Computed values

Within rev-vdW-DF2, one Ag atom on a free-standing 1H-TaS₂ sheet with an isolated Ta vacancy (remark: the same calculation in r2SCAN+rVV10 missed its lab check) is found to have an Eb at the lowest-energy site, relative to the free atom (positive = bound) of 3.70 eV, an ETS − E_free atom for penetration through the sheet of -2.71 eV, a most favorable site energy measured from bulk silver of -0.94 eV, a transition-state energy for passing through the sheet, relative to bulk Ag of 0.05 eV, a most favourable site energy, adatom on the perfect sheet taken as zero of -1.67 eV and a ΔETS for passing through the sheet (ref. adatom on pristine sheet) of -0.69 eV.